DFT results

Compound	Theory	Result
cubic HfO2(110)/cubic BeSe(110) heterojunction	r2SCAN+rVV10 with HSE06 band edges	hole barrier from HfO2 into BeSe -2.55 eV; electron barrier from BeSe into HfO2 -0.451 eV
cubic SrS(100)/tetragonal AgGaS2(101) heterojunction	r2SCAN+rVV10 with HSE06 band edges	hole barrier from SrS into AgGaS2 -0.276 eV; electron barrier from AgGaS2 into SrS 0.869 eV